Computed values

## α-quartz SiO2, diffusion of interstitial Cr, path: the lowest for long-range travel along one line, charge +2
DFT-HSE06 results
remark: the supercell may bias an open shell's anisotropy; not checked against measurements
strain derivative of the migration barrier for biaxial strain in the (001) plane (tensile positive): -25 meV/%
minimum strain derivative of the migration barrier over orientations, uniaxial stress along [100] (tensile strain positive): -27 meV/%
maximum strain derivative of the migration barrier over orientations, uniaxial stress along [100] (tensile strain positive): -4 meV/%

## gaseous Ge(OMe), name: methoxogermanium
ωB97M-V without VV10//ωB97X-D3(BJ) results
remark: not checked against measurements
orientationally averaged static electronic polarizability: 8.39 Å³

## O vacancy with added N near the amorphous SiO2/amorphous InGaZnO4 interface (model 2), 6.6 Å deep in a-InGaZnO4, measured from interface 1
DFT-HSE06 results
remark: one site in one model; a nearby site is lower; a lower state of another sort isn't counted; includes a wider rearrangement of the stack; not checked against measurements
binding energy with respect to atomic N (positive = exothermic binding), q = +1 → +1: 4.83 eV

## H3PO4-mediated Si–O bond hydrolysis in SiF3–OSiH3 (SiO2 cluster model) in water, with 3 extra explicit water molecules and 1 M etchant, via an associative route
r2SCAN-D4/SMD//B3LYP-D4 results
remark: this method missed its lab check
largest free energy barrier at 25 °C measured from the reactants or any preceding minimum: 46.2 kJ mol⁻¹
log10 of the per-bond transition state theory rate in s⁻¹ at 25 °C in 1 M etchant: 4.7

## F-terminated Si0.5Ge0.5(100)-(2×1) with one F per dimer atom, etch step (*Ge)(*Si)SiF2 + HF(g) → (*Ge)SiF3 + *SiH (HF breaking the Si-Si back bond; once the site has reacted with 1 F2), at the Si that starts bonded to F at 1.59, F at 1.59, Si at 2.34 and Ge at 2.38 Å, whose 2.34 Å bond breaks, 1.22 nm² cell
transition-state theory on HSE06-D3(BJ)//r2SCAN+rVV10 with a CCSD(T) cluster correction results
remark: r2SCAN+rVV10 missed its lab check on barriers; one random arrangement of the alloy
base-10 logarithm of the reaction rate in s⁻¹ per unoccupied site, starting from the gaseous reactant at 1 Torr and 25 °C: -20.4
base-10 logarithm of the reaction rate in s⁻¹ per unoccupied site, starting from the gaseous reactant at 1 Torr and 250 °C: -10.7
base-10 logarithm of the reaction rate in s⁻¹ per unoccupied site, starting from the gaseous reactant at 1 Torr and 600 °C: -5.4
log10 of the rate constant in s⁻¹ for reaction from the adsorbed state at 25 °C: -15.9
log10 of the rate constant in s⁻¹ for reaction from the adsorbed state at 250 °C: -3.8
log10 of the rate constant in s⁻¹ for reaction from the adsorbed state at 600 °C: 2.6

## amorphous HfO2 with 6.7 OH per nm², reaction O-H* + Ru(chd)(CO)3 → O-Ru(CO)3(chd·H)* (Ru(chd)(CO)3 = tricarbonyl(1,3-cyclohexadiene)ruthenium), 1.19 nm² cell, gas at 10 Pa
transition-state theory on HSE06-D3(BJ)//r2SCAN+rVV10 results
remark: r2SCAN+rVV10 missed its lab check on sticking probabilities; a lower path may exist; one patch of a glass that a learned potential made; with estimated vibrations
log10(k/s⁻¹) from the adsorbed state at 250 °C: -10.4

## Bi_Ga defect in a free-standing GaS monolayer
r2SCAN+rVV10 results
remark: a lower bound, as the guest's own compounds aren't counted; not checked against measurements
formation enthalpy of the neutral defect in the Ga-rich limit, with the Bi chemical potential set by solid Bi: 2.73 eV
formation enthalpy of the neutral defect in the S-rich limit, with the Bi chemical potential set by solid Bi: 1.27 eV

## Ga-Zn-O in the amorphous phase (Ga:Zn at. ratio 2:1), Ga atom (bonded to 4 O at 1.80 to 1.93 Å), pristine, quenched model 1
DFT-r2SCAN results
remark: such values missed their lab check; a learned potential made the glass
NQCC C_Q for Ga-71: 17.2 MHz
EFG tensor asymmetry: 0.45

## single water molecule incorporated molecularly or as two hydroxyl groups in amorphous indium gallium zinc oxide (In:Ga:Zn = 1:3:2), at a site beside a void where it rests at charge 0 as two hydroxyls, with O bonded to Ga at 1.94 Å, In at 2.32 Å, and O bonded to Ga at 1.89 Å, In at 2.17 Å
HISS results
remark: a learned potential made the glass; not checked against measurements, and a related check on crystals missed; one site in one model
E(2 OH) − E(intact molecule): -0.25 eV

## CH3CH2OH on Cl-precovered Rh(111) (6.0 Cl/nm²), lateral cell area: 1.01 nm²
optB88-vdW//rev-vdW-DF2 results
remark: the same calculation in rev-vdW-DF2 missed its lab check on clean surfaces
adsorption energy ΔE_ads (exothermic negative): -0.96 eV
change in adsorption energy relative to the clean surface (positive = weaker binding): -0.15 eV

## Ge–Si bond scission in Ge(SiH3)(OH)2-SiH3, a molecular model of SiGe, via acidic hydrolysis with H3O⁺ in water, 3 extra explicit H2O, [etchant] = 1 M, direct route, no adduct
r2SCAN-D4/SMD//B3LYP-D4 results
remark: this method missed its lab check; probably too high, as the hydronium must stay beside the bond; ωB97M-V's barriers for Ge and SiGe are far above those from measured etch rates
largest free energy barrier at 25 °C measured from the reactants or any preceding minimum: 182.5 kJ mol⁻¹
log10 of the per-bond transition state theory rate in s⁻¹ at 25 °C in 1 M etchant: -19.2

## fcc Cu
PBEsol + Boltzmann transport results
electron mean free path λ at 295 K, from the ρλ product and the phonon-limited resistivity: 40.2 nm
current-weighted electron MFP at 295 K: 41.4 nm